Simulation summary

r2SCAN meta-GGA gives an In atom (bonded to 5 O; 3.75 Å from the defect) at an O vacancy holding one H (charge +1; as H on metal; the missing O was bonded to 4 In; nearest metals In at 2.0 Å, In at 2.1 Å, In at 2.2 Å, In at 2.9 Å and In at 3.5 Å) in amorphous In2O3 (remark: such values missed their lab check, which had only other elements; a learned potential made the glass) a nuclear quadrupole interaction constant C_Q(¹¹⁵In) of 110 MHz and a quadrupolar asymmetry parameter ηQ of 0.50. HSE06 on r2SCAN geometries gives an In atom (bonded to 6 O; 3.61 Å from the defect) at interstitial H (charge -1; as H on metal; nearest metals In at 1.8 Å, In at 1.9 Å, Ga at 2.8 Å, In at 3.1 Å and In at 3.4 Å) in In-Ga-O in the amorphous phase (In:Ga at. ratio 3:1) (remark: such values missed their lab check, which had only other elements; a learned potential made the glass; usually not the lowest form at this charge) a nuclear quadrupole interaction constant C_Q(¹¹⁵In) of -400 MHz.